Simulation summary

- bare monoclinic ZrO2(-111), Zr atom (in C6H18N3Zr; bonded to 3 N, and to 3 O of the surface) of reacted Zr(NMe2)4 (split into C6H18N3Zr (on O and Zr) and C2H6N (on Zr)), coverage 0.75 per nm²: r²SCAN ΔSCF on r²SCAN+rVV10 geometries (remark: its lab check passed, but had no case like this; other products may be lower; less sure for a transition metal in a compound) binding energy offset of the zirconium 3d5/2 photoemission peak from the substrate's own peak -0.57 eV, Zr 3d5/2 CLS in the initial-state approximation, relative to the substrate peak -0.49 eV, final-state contribution to the Zr 3d5/2 core-level shift relative to the substrate peak -0.08 eV
- α-cristobalite SiO<sub>2</sub>(101) with 4.9 Q3 silanols (single Si-OH) per nm², reaction O-SiH2(NEt2)* + NH3 → O-SiH2(NH2)* + HNEt2 (co-reactant's ligand exchange; following O-H* + SiH2(NEt2)2 → O-SiH2(NEt2)* + HNEt2; the grafted Si is bonded to one O of the surface), 1.63 nm² surface cell: r²SCAN+rVV10 (remark: not checked against measurements) reactant adsorption energy (negative if bound) -0.57 eV, E<sub>rxn</sub> (separated products vs. separated reactants) 0.10 eV, reaction energy at the most stable site found, from separated reactants to separated products 0.00 eV, energy of reaction from isolated reactants to adsorbed products, before any product desorbs -0.40 eV, ΔE<sub>des</sub> of the gaseous product 0.50 eV
- CH adlayer on the Si-terminated MoSi<sub>2</sub>(112) surface (tetragonal phase), surface cell area 1.24 nm²: optB88-vdW//rev-vdW-DF2 (remark: not checked against measurements; the surface itself rearranges) E<sub>f</sub> per adsorbate at 4.8 nm⁻² (average, referenced to CH<sub>4</sub>(g) and H<sub>2</sub>(g)) 1.01 eV, E<sub>f</sub> per adsorbate at 6.5 nm⁻² (average, referenced to CH<sub>4</sub>(g) and H<sub>2</sub>(g)) 1.05 eV, E<sub>f</sub> per adsorbate at 8.1 nm⁻² (average, referenced to CH<sub>4</sub>(g) and H<sub>2</sub>(g)) 1.12 eV, E<sub>f</sub> per adsorbate at 10.5 nm⁻² (average, referenced to CH<sub>4</sub>(g) and H<sub>2</sub>(g)) 1.28 eV, E<sub>f</sub> per adsorbate at 12.1 nm⁻² (average, referenced to CH<sub>4</sub>(g) and H<sub>2</sub>(g)) 1.48 eV
- NH<sub>2</sub>/NH-terminated amorphous Si<sub>3</sub>N<sub>4</sub> (4.3 NH<sub>2</sub>/nm², 4.3 NH/nm²), reaction [C4H10O3Si]H* + RuO4 → [C4H10O3Si]ORuO2(OH)* at a full inhibitor layer of butyltrihydroxysilane (bound by Si(nBu)(OH)3 + NH2* → SiC4H11O3* + NH3; 3.4 per nm²), less one molecule per cell,, surface cell area 1.16 nm², p = 10 Pa: transition-state theory on HSE06-D3(BJ)//r²SCAN+rVV10 (remark: not checked against measurements; its edge-sharing tetrahedra may be unusually reactive; one patch of a glass that a learned potential made; the reference layer relaxed to a lower form; the slab has a lower form; with estimated vibrations) log10 of the net rate per site in s⁻¹ at 150 °C, ignoring competing reactions -3.6, log10 of the net rate per site in s⁻¹ at 250 °C, ignoring competing reactions -2.7, log10 of the net rate per site in s⁻¹ at 350 °C, ignoring competing reactions -2.0
- stack of α-In2Se3 (fourfold side down), α-In2Se3 (fourfold side up) and α-In2Se3 (fourfold side down) (bottom to top) in AbBcA CaBbC AbBcA stacking, registry given bottom first, anions in caps: r²SCAN+rVV10 (remark: not checked against measurements) E<sub>v</sub> relative to the top-surface vacuum level (maximum at k = 0.30 × ΓM from Γ) -6.663 eV, VBM weight on layer 1 from the bottom 50 %, VBM weight on layer 2 from the bottom 50 %, VBM weight on layer 3 from the bottom 0.00 %, Γ-point CB edge position vs. top vacuum level -5.819 eV, CBM weight on layer 1 from the bottom 12 %
- amorphous InGaZnO4 of low density (5.53 g/cm³), O atom (bonded to 2 In, 1 Ga and 1 Zn; 3.40 Å from the defect) at interstitial H (charge +1; as a hydroxyl; nearest metals Ga at 2.3 Å, In at 2.8 Å, In at 2.9 Å, In at 3.2 Å and In at 3.3 Å): LAK on r²SCAN geometries (remark: such values missed their lab check; a learned potential made the glass) ¹⁷O NMR quadrupolar coupling parameter C_Q 3.59 MHz
- gaseous MnI(CO)2, name: dicarbonyliodomanganese: CCSD(T)//ωB97X-D3(BJ) (remark: not checked against measurements; probably a little low, as the bonds to iodine come out too short) vertical electron affinity EA_v 1.20 eV, first VDE of the corresponding monoanion 2.23 eV
- O vacancy with added N near the amorphous SiO<sub>2</sub>/amorphous InGaZnO<sub>4</sub> interface (model 2), at a depth of 1.3 Å in amorphous InGaZnO<sub>4</sub> from interface 2: HISS (remark: one site in one model; the passivant doesn't stay bonded at the defect; includes a wider rearrangement of the stack; an unsure charge correction; the same calculation in HSE06 missed its lab check) E(+4/+3) − E<sub>V</sub>, with E<sub>V</sub> of amorphous InGaZnO<sub>4</sub> 1.27 eV